Calculated properties

V₂Ru₂Pt₃Au [Fmmm]
functional: DFT (PBEsol)
D(E) averaged from about 0.4 eV below to about 0.4 eV above EF: 0.975 states/eV per atom
spin polarization ratio near the Fermi energy: 28.35 %
arithmetic mean of the Voigt and Reuss shear moduli: 142.7 GPa
polycrystalline Young's modulus (Hill): 365.2 GPa
largest normal-mode wavenumber at the simulation cell's Brillouin-zone center: 244.5 cm⁻¹
maximum local spin moment: 0.601 μ_B

AuNa2Ag [I-4m2]
functional: r2SCAN meta-GGA
D(E) averaged from about 0.4 eV below to about 0.4 eV above EF: 0.272 states/eV per atom
largest normal-mode wavenumber at the simulation cell's Brillouin-zone center: 209.2 cm⁻¹

NiCu₂ [P-3m1]
functional: OFR2
D(E) averaged from about 0.4 eV below to about 0.4 eV above EF: 0.654 states/eV per atom

Cu₃Ge [P4/mmm], keeping the Pd₃Ge lattice
functional: HSE06 hybrid DFT
D(E) averaged from about 0.4 eV below to about 0.4 eV above EF: 0.296 states/eV per atom

Rh2SnPb3 [Pn-3m]
functional: r2SCAN-L
remark: doubtful
D(E) averaged from about 0.4 eV below to about 0.4 eV above EF: 0.547 states/eV per atom
enthalpy of mixing ΔH_mix from the Fm-3m end members RhSn₂ and RhPb₂: 20.97 meV atom⁻¹

VCu₃ [I4/mmm]
functional: DFT (PBEsol)
D(E) averaged from about 0.4 eV below to about 0.4 eV above EF: 0.651 states/eV per atom
largest normal-mode wavenumber at the simulation cell's Brillouin-zone center: 285.8 cm⁻¹

Ta₅W [Cmmm]
functional: HSE06 hybrid DFT
D(E) averaged from about 0.4 eV below to about 0.4 eV above EF: 0.862 states/eV per atom

Ti8LiPtCu2 [C2/m]
functional: DFT (PBEsol)
remark: doubtful: it relaxed to a cell whose proportions differ from the given one's by over 8%
D(E) averaged from about 0.4 eV below to about 0.4 eV above EF: 0.777 states/eV per atom
arithmetic mean of the Voigt and Reuss shear moduli: 49.74 GPa
polycrystalline Young's modulus (Hill): 132.1 GPa
largest normal-mode wavenumber at the simulation cell's Brillouin-zone center: 472.0 cm⁻¹
enthalpy of mixing ΔH_mix from the Cmmm end members Ti₄LiCu and Ti₄PtCu: 0.141 meV atom⁻¹
Poisson's ratio (Voigt–Reuss–Hill average): 0.327

CdAu5Ag2 [Immm]
functional: r2SCAN+SOC
D(E) averaged from about 0.4 eV below to about 0.4 eV above EF: 0.291 states/eV per atom

ScTaTiFe₃ [I4/mmm]
functional: DFT (PBEsol)
D(E) averaged from about 0.4 eV below to about 0.4 eV above EF: 0.595 states/eV per atom
arithmetic mean of the Voigt and Reuss shear moduli: 92.32 GPa
polycrystalline Young's modulus (Hill): 238.5 GPa
largest normal-mode wavenumber at the simulation cell's Brillouin-zone center: 326.8 cm⁻¹
enthalpy of mixing ΔH_mix from the P4/mmm end members ScTi₂Fe₃ and ScTa₂Fe₃: -31.29 meV atom⁻¹
Poisson's ratio (Voigt–Reuss–Hill average): 0.292

TaSn₃S₅Se₃ [Pm], keeping the VSn₃S₅Se₃ lattice
functional: vdW-DF-cx
D(E) averaged from about 0.4 eV below to about 0.4 eV above EF: 0.203 states/eV per atom

Sc₄As₃S [Cmmm]
functional: HISS
D(E) averaged from about 0.4 eV below to about 0.4 eV above EF: 0.200 states/eV per atom